DFT results

Formula & Symmetry & Method & Energy of formation [eV per atom] & observed \\
\hline
tetragonal Y2MgGe2 & P4/mbm, tetragonal & r2SCAN meta-GGA & -0.88 & - \\
tetragonal BaIrIn5 & P4/mmm, tetragonal & r2SCAN meta-GGA & -0.37 & - \\
AgGe2SbTe4 & Cmmm & r2SCAN+rVV10 & -0.06 & - \\
tetragonal strontium tungsten oxide & P4/nbm, tetragonal & r2SCAN meta-GGA & -2.84 & SrWO4 (I41/a): formation enthalpy = -1635 kJ/mol (298 K) \\
rhombohedral CaSnSe2 & R-3m, rhombohedral & HSE06 hybrid DFT & -1.26 & - \\
tetragonal SrAg2Sb2 & I4/mmm, tetragonal & r2SCAN meta-GGA & -0.49 & - \\
SrIr2As2 & I4/mmm & r2SCAN meta-GGA & -0.70 & - \\
trigonal InGeSbO6 & P312, trigonal & HSE06 hybrid DFT & -1.58 & - \\
rhombohedral RbBiS2 & R-3m, rhombohedral & HSE06 hybrid DFT & -0.81 & - \\
orthorhombic Li3Ca4RhN4 & Cmmm, orthorhombic & r2SCAN meta-GGA & -0.76 & - \\
orthorhombic Ca3In2N4 & Pnnm, orthorhombic & HSE06 hybrid DFT & -0.44 & - \\
LiNO3·H2O & Imm2 & vdW-DF3-opt2 & -1.06 & - \\
antiperovskite Y3InC & - & r2SCAN meta-GGA & -0.69 & - \\
hexagonal TlTaSe2 & P-6m2, hexagonal & r2SCAN meta-GGA & -0.78 & - \\
monoclinic zinc indium selenide & P21/m, monoclinic & HSE06+D3 & -0.69 & - \\
cubic perovskite BaNbO3 & Pm-3m, cubic & r2SCAN+rVV10 & -3.19 & - \\